First-principles data

A (0001) thin film of NbRu3 intermetallic (roughly 9 Å in thickness, outermost Ru sites occupied by Co) was studied in r2SCAN (remark: doubtful), where its workfunction equals 4.49 eV. Within r2SCAN, a (0 0 1)-oriented surface of BaNiGa2 intermetallic [No. 63] (t_film = 7.1 Å) is found to have an average nearest-neighbor distance of 2.573 angstrom, a slab thickness between the outermost nuclei of 5.664 angstrom and a smallest interatomic separation of 2.353 angstrom. Within r2SCAN+SOC, neutral v_Bi in BaAgBi intermetallic [No. 187] (24-atom supercell) is found to have a DOS within ~0.4 eV of EF of 0.309 states/eV per atom. A (1 0 0)-oriented surface of niobium nickel antimonide Nb3Ni5Sb5 [No. 5] (t_film = 4.6 Å) was studied in HSE06, where its workfunction equals 4.43 eV. Within r2SCAN, the (100) surface of NaAcPb2S4 [I4/mmm] (8.9 Å film) is found to have a conduction band minimum below the vacuum level of 3.04 eV. Within HSE06, the ordered AlAs0.4Sb0.6 (11-20) surface [No. 160] (t_film = 6.3 Å) is found to have a calculated Eg of 0.66 eV. Within HSE06, Pt_Mg in rock-salt MgO (1-in-27 replacement) is found to have a calculated widest band gap in the vicinity of the Fermi level of 3.049 eV, a calculated energy of the lowest unoccupied state relative to the highest occupied state of 3.049 eV, a net spin magnetic moment per cell of 2 Bohr magnetons and a largest local magnetic moment (spin contribution) of 1.322 Bohr magnetons. In the lab, undoped MgO (rock salt, Fm-3m) shows a band gap of 7.7 eV. Within AM05, a neutral Ti-on-Au antisite in Ti6PtAu [Pm-3] (32-atom cell, from the pure elements) (remark: doubtful: it includes the strain energy of another functional's geometry) is found to have a formation energy of 2.11 eV. Hf4C2SiGe [P-6m2] was studied in r2SCAN, where its a-axis lattice constant equals 3.280 angstrom and its c lattice constant equals 13.42 angstrom. A (0 0 1)-oriented surface of PtPd2Cu intermetallic [No. 63] (t_film = 3.8 Å) was studied in r2SCAN+D3(BJ), where its DOS within ~0.2 eV of EF equals 1.295 states/eV per atom. A (1 1 0)-oriented surface of FePt2Zn intermetallic [No. 123] (t_film = 5.9 Å) was studied in PBEsol, where its DOS within ~0.2 eV of EF equals 0.726 states/eV per atom, its spin polarization around the Fermi energy equals -38.03 % and its largest local magnetic moment (spin contribution) equals 3.225 Bohr magnetons. the Zn3S2Se (11-20) surface [No. 156] (t_film = 5.8 Å) was studied in PBEsol, where its conduction band minimum below the vacuum level equals 3.70 eV.